First-principles data

We ran r2SCAN + SOC on RbSrVS<sub>4</sub> (space group P2<sub>1</sub>/m) and found that its VB spin splitting is 0.00 meV, its spin-splitting parameter α of the valence band is 0.00 eV Å, its spin-splitting energy ΔE (CB) is 0.00 meV and its conduction band spin splitting parameter α<sub>c</sub> is 0.00 eV Å.
When KSr(NH<sub>2</sub>)<sub>3</sub> (space group P2<sub>1</sub>/c) is calculated with r2SCAN + SOC, the VB spin splitting is 0.00 meV, the spin-splitting parameter α of the valence band is 0.00 eV Å, the spin-splitting energy ΔE (CB) is 0.00 meV and the conduction band spin splitting parameter α<sub>c</sub> is 0.00 eV Å.
When Sr<sub>2</sub>WO<sub>5</sub> (space group Cmcm) is calculated with r2SCAN + SOC, the VB spin splitting is 0.00 meV, the spin-splitting parameter α of the valence band is 0.00 eV Å, the spin-splitting energy ΔE (CB) is 0.00 meV and the conduction band spin splitting parameter α<sub>c</sub> is 0.00 eV Å.
When FrRb<sub>2</sub>SiF<sub>7</sub> (space group P4/mbm) is calculated with r2SCAN + SOC, the VB spin splitting is 0.00 meV, the spin-splitting parameter α of the valence band is 0.00 eV Å, the spin-splitting energy ΔE (CB) is 0.00 meV and the conduction band spin splitting parameter α<sub>c</sub> is 0.00 eV Å.
We ran r2SCAN + SOC on Cd(H<sub>2</sub>PO<sub>4</sub>)<sub>2</sub>·2H<sub>2</sub>O (space group P2<sub>1</sub>/c) and found that its VB spin splitting is 0.00 meV, its spin-splitting parameter α of the valence band is 0.00 eV Å, its spin-splitting energy ΔE (CB) is 0.00 meV and its conduction band spin splitting parameter α<sub>c</sub> is 0.00 eV Å.
When LaHAt2 (space group P63/mmc) is calculated with r2SCAN + SOC, the VB spin splitting is 0.00 meV, the spin-splitting parameter α of the valence band is 0.00 eV Å, the spin-splitting energy ΔE (CB) is 0.00 meV and the conduction band spin splitting parameter α<sub>c</sub> is 0.00 eV Å.
We ran r2SCAN + SOC on C<sub>10</sub>H<sub>13</sub>N<sub>5</sub>OS (space group C2) and found that its VB spin splitting is 0.00 meV and its spin-splitting energy ΔE (CB) is 0.00 meV.
When KTe<sub>2</sub>F<sub>9</sub> (space group P-1) is calculated with r2SCAN + SOC, the VB spin splitting is 0.00 meV, the spin-splitting parameter α of the valence band is 0.00 eV Å, the spin-splitting energy ΔE (CB) is 0.00 meV and the conduction band spin splitting parameter α<sub>c</sub> is 0.00 eV Å.
We ran r2SCAN + SOC on RhIr(BO3)2 (space group R-3) and found that its VB spin splitting is 0.00 meV, its spin-splitting parameter α of the valence band is 0.00 eV Å, its spin-splitting energy ΔE (CB) is 0.00 meV and its conduction band spin splitting parameter α<sub>c</sub> is 0.00 eV Å.
We ran r2SCAN + SOC on CsRbGeBr<sub>4</sub> (space group I4mm) and found that its VB spin splitting is 0.00 meV, its spin-splitting parameter α of the valence band is 0.13 eV Å, its spin-splitting energy ΔE (CB) is 0.00 meV and its conduction band spin splitting parameter α<sub>c</sub> is 0.13 eV Å.
We ran r2SCAN + SOC on Rb<sub>2</sub>NaMgCl<sub>5</sub> (space group Cmc2<sub>1</sub>) and found that its VB spin splitting is 0.00 meV and its spin-splitting energy ΔE (CB) is 0.00 meV.
When Ag<sub>2</sub>MgScF<sub>7</sub> (space group Imm2) is calculated with r2SCAN + SOC, the VB spin splitting is 0.00 meV and the spin-splitting energy ΔE (CB) is 0.00 meV.